Simulation summary

- germanium (Ge), Cr_{i} center, at the measured lattice, charge +1, spin 5/2, about Td symmetry, nucleus: Ge with 4 Ge at 2.45 to 2.51 Å and 1 Cr at 2.86 Å, 2.86 Å from the atom with the most spin, mean of 6 alike: HSE06 hybrid DFT Voronoi spin population of the atom 0.042 electrons, s contribution to the site's PAW-sphere spin magnetisation 0.001 electrons, PAW-sphere p spin population of the atom 0.007 electrons, d-orbital spin population in the atom's PAW sphere 0.004 electrons
- elemental silicon (Si), defect pair of vanadium in an interstitial position and a substitutional Au dopant, charge +1, spin 1/2, about C2v symmetry, nucleus: V with 9 Si at 2.43 to 2.77 Å and 1 Au at 2.75 Å, part of the defect and with the most spin: PBEsol on HSE06 geometries (remark: the ground state is unsure; may be spin-contaminated) Voronoi spin population of the atom 1.120 electrons
- 4H-SiC (P63mc), S on C's site next to a vacancy of C, 4H polytype, charge +1, spin 1/2, on the hexagonal site of C and the quasi-cubic site of C, about Cs symmetry, nucleus: Si with 4 C at 1.88 to 1.91 Å, 3.1 Å from the atom with the most spin, mean of 2 alike: PBEsol on HSE06 geometries Voronoi spin population of the atom 0.007 electrons
- zinc-blende GaP (F-43m), O on P's site next to Si on Ga's site, charge +1, spin 1/2, about Cs symmetry, nucleus: Ga with 4 P at 2.36 to 2.38 Å, 3.8 Å from the atom with the most spin, mean of 2 alike: r²SCAN on HSE06 geometries (remark: this charge is never the stable one) Voronoi spin population of the atom 0.012 electrons
- β-Si3N4 (P63/m), Si on N's site next to Si on N's site, charge +1, spin 1/2, on the N site with 3 Si at a mean 1.73 Å and the N site with 3 Si at a mean 1.73 Å, about C3 symmetry, nucleus: Si with 4 Si at 2.20 to 2.43 Å, part of the defect and with the most spin: PBEsol on HSE06 geometries (remark: this charge is never the stable one) Voronoi spin population of the atom 0.268 electrons
- monoclinic hafnium dioxide (P2_1/c, no. 14), Sn_{Hf}-Lu_{Hf} complex, charge +1, spin 1, about C1 symmetry, nucleus: Lu with 7 O at 2.19 to 2.38 Å, part of the defect, 2.23 Å from the atom with the most spin: r²SCAN on HSE06 geometries Voronoi spin population of the atom 0.019 electrons
- cubic indium sesquioxide, Ag_{In} center, charge +1, spin 1/2, on the In site with 6 O at a mean 2.18 Å, about Ci symmetry, nucleus: In with 6 O at 2.12 to 2.26 Å, 3.37 Å from the atom with the most spin, mean of 2 alike: HSE06 hybrid DFT Voronoi spin population of the atom -0.002 electrons, s contribution to the site's PAW-sphere spin magnetisation -0.002 electrons, PAW-sphere p spin population of the atom -0.002 electrons
- aluminium nitride (AlN), Ru_{Al} center, charge -1, spin 1, about C3v symmetry, nucleus: Ru with 4 N at 2.11 to 2.13 Å, part of the defect and with the most spin: PBEsol on HSE06 geometries (remark: the ground state is unsure) Voronoi spin population of the atom 1.301 electrons
- hexagonal La2O3 (P-3m1), Bi on La's site, charge +1, spin 1/2, about C3v symmetry, nucleus: Bi with 4 O at 2.13 to 2.14 Å, part of the defect, 2.13 Å from the atom with the most spin: HSE06 hybrid DFT (remark: this charge is never the stable one) Voronoi spin population of the atom 0.193 electrons, s contribution to the site's PAW-sphere spin magnetisation 0.149 electrons, PAW-sphere p spin population of the atom 0.004 electrons, d-orbital spin population in the atom's PAW sphere 0.006 electrons
- h-boron nitride (P6_3/mmc, no. 194), Si_{B}-C_{B} complex, at the measured lattice, charge +1, spin 1/2, about C1 symmetry, nucleus: Si with 3 N at 1.68 to 1.74 Å, part of the defect and with the most spin: HSE06 hybrid DFT Voronoi spin population of the atom 0.572 electrons, s contribution to the site's PAW-sphere spin magnetisation 0.100 electrons, PAW-sphere p spin population of the atom 0.178 electrons, d-orbital spin population in the atom's PAW sphere 0.011 electrons
- monoclinic zirconium oxide (P2_1/c, no. 14), Pd_{Zr} center, charge -3, spin 1/2, about C1 symmetry, nucleus: Zr with 7 O at 2.06 to 2.32 Å, 2.93 Å from the atom with the most spin: PBEsol on HSE06 geometries Voronoi spin population of the atom -0.002 electrons
- cubic yttrium(III) oxide, Ge_{Y}-Ge_{Y} complex, charge +1, spin 1/2, on the Y site with 6 O at a mean 2.28 Å and the Y site with 6 O at a mean 2.28 Å, about C1 symmetry, nucleus: Ge with 3 O at 1.82 to 1.89 Å, part of the defect and with the most spin: DD-PBE0 on HSE06 geometries (remark: this charge is never the stable one) Voronoi spin population of the atom 0.499 electrons
- zircon-type hafnium orthosilicate, La_{Hf}-F_{O} complex, charge -1, spin 1/2, about Cs symmetry, nucleus: La with 7 O at 2.31 to 2.46 Å and 1 F at 2.42 Å, part of the defect, 4.18 Å from the atom with the most spin: HSE06 hybrid DFT (remark: this charge is never the stable one) Voronoi spin population of the atom 0.000 electrons
- tetragonal rutile stannic oxide, N_{O}-N_{O} complex, charge 0, spin 1, about C2h symmetry, nucleus: Sn with 6 O at 2.04 to 2.07 Å, 4.71 Å from the atom with the most spin, mean of 2 alike: DD-PBE0 on HSE06 geometries Voronoi spin population of the atom -0.001 electrons
- hafnium zirconate (HfZrO4) (Pc, no. 7), Cr_{Hf} center, polar orthorhombic phase, Hf and Zr in alternate (001) planes, charge 0, spin 1, about C1 symmetry, nucleus: Hf with 7 O at 2.03 to 2.40 Å, 3.48 Å from the atom with the most spin: HSE06 hybrid DFT Voronoi spin population of the atom 0.001 electrons, d-orbital spin population in the atom's PAW sphere 0.001 electrons
- α-quartz SiO2 (P3221), Zr on Si's site next to interstitial F, charge 0, spin 1/2, about C1 symmetry, nucleus: Si with 4 O at 1.60 to 1.62 Å, 4.58 Å from the atom with the most spin: DD-PBE0 on HSE06 geometries Voronoi spin population of the atom 0.000 electrons